Calculated properties

orthorhombic Zr₂PdPtGe₂ [Pmc2₁]
functional: optB88-vdW
remark: doubtful: it includes the strain energy of another functional's geometry
E_mix (ref. ZrPtGe and ZrPdGe, both Pnma): -4.929 meV atom⁻¹